Computed values

| compound | space group | case | functional | remark | result |
|---|---|---|---|---|---|
| ZrSnO4 | I-4m2 | (100) surface, 9.9 Å film | GGA-PBEsol | - | electron affinity 4.14 eV |
| Ru | R-3m | (11-20) surface, 6.7 Å film | HSE06 hybrid DFT | - | density of states within about 0.2 eV of the Fermi level 0.866 states/eV per atom |
| Hg2SiS4 | I-42m | (101) surface, 10.1 Å film | DFT-LDA | doubtful: it includes the strain energy of another functional's geometry | surface energy 0.29 J/m² |
| trigonal CScSnZr | P-3m1, no. 164 | - | GGA-PBEsol | - | density of states within about 0.4 eV of the Fermi level 0.388 states/eV per atom |
| FeHf4 | - | thin (100)-oriented layer, roughly 12 Å in thickness, outermost Hf sites occupied by Zr | HSE06 hybrid DFT | - | work function 3.55 eV |
| monoclinic scandium vanadate (ScVO4) | C2/c, no. 15 | hafnium dopant on a scandium site, 1 of 4 replaced | vdW-DF2 | - | net spin moment of the cell 1 μB; largest spin moment on one atom 0.372 μB |
| tetragonal Ge2IrMo2Ni | P-4m2, no. 115 | - | r2SCAN+rVV10 | - | volume 14.3 Å³ per atom |
| S2Se2TaW | - | neutral sulfur monovacancy (next to 2 Ta and 1 W) in a sheet, 36 atoms/cell | r2SCAN+SOC | doubtful: the average over energy may be far from the value at the Fermi level itself, and can even change the other way | density of states within about 0.4 eV of the Fermi level 0.298 states/eV per atom |
| Ca2NH | Fd-3m | - | HSE06 hybrid DFT | - | calculated widest gap near the Fermi level 2.445 eV; calculated gap between filled and empty levels 2.445 eV |
| GaSi3C3N | Pm | - | r2SCAN meta-GGA | - | lattice constant a 5.072 Å; lattice constant b 3.092 Å; lattice constant c 5.364 Å |
| Al3PdSr | - | thin (100)-oriented layer, ~13 Å thick | r2SCAN meta-GGA | - | work function 3.81 eV |
| tetragonal Al4CuLa2Pd3 | P-4m2, no. 115 | neutral aluminum-on-palladium antisite (4-fold site), 30 atoms/cell | r2SCAN meta-GGA | - | mean outward shift of the defect site's first shell of neighbours 0.079 Å; largest shift of a host atom 0.194 Å |